First-principles data

Within DFT (r2SCAN), rhombohedral Zr$_3$Si$_3$N$_8$ (R3) (biaxially strained by +1.2% in the (0001) plane) is found to have an energy relative to the unstrained structure of 2.886 meV atom⁻¹ and a mean in-plane stress σ$_∥$ (positive = tensile) of 3.368 GPa.

Within DFT-PBE, tetragonal Ga$_3$Al (I4/mmm) (at 8 GPa) is found to have a DOS near E$_F$ (about ±0.2 eV) of 0.394 states/eV per atom and a mean Fermi speed of 14.84 10⁵ m/s.

Within DFT-PBEsol, trigonal SnGeSi$_2$O$_8$ (P321) (P321 ordering, 0% unlike pairs) is found to have a volumetric mass density of 2.850 g/cc, an average nearest-neighbor distance ⟨d$_{NN}$⟩ of 1.707 Å, a cell parameter a of 5.224 Å and a c-axis length of 18.51 Å.

Within DFT-PBEsol, rhombohedral BiRuO$_3$ (R3c) (biaxially strained by -3% in the (0001) plane) is found to have a DOS near E$_F$ (about ±0.2 eV) of 0.688 states/eV per atom, an energy relative to the unstrained structure of 25.05 meV atom⁻¹ and a mean in-plane stress σ$_∥$ (positive = tensile) of -10.37 GPa.

Within MACE-MPA-0 (machine-learned potential), monoclinic ZnHfTa$_2$O$_8$ (P2) is found to have an atomic volume of 12.0 Å^3/atom.

Within PBE0@PBE, a sheet of SnW3Se6Te2 (remark: doubtful: the step to a band edge, which was taken from another method's bands, may not hold here) is found to have a calculated energy gap of 0.82 eV.

Within GFN1-xTB (tight binding), trigonal AlB$_5$N$_6$ (P3m1) (under uniaxial strain of +2% in the [1$\bar{1}$00] direction) is found to have a calculated direct band gap of 1.010 eV.

monoclinic IrPd$_3$GeSi$_3$ (Pm) was studied in SevenNet-0 (machine-learned potential), where its B$_0$ equals 115 GPa.